First-principles data

Within phonons alone in r2SCAN, at 300 K, BaRhCd (C2/m) is found to have an electron MFP at 300 K from r²SCAN of 9.4 nm.

Within r²SCAN, LaZnTl (P6_3/mmc) is found to have a theoretical density of 8.62 g/cm3, an E_compound − E_competing phases of 45 meV/atom, an E_coh of 2.95 eV per atom and a density of states at the Fermi level of 0.42 per eV per atom.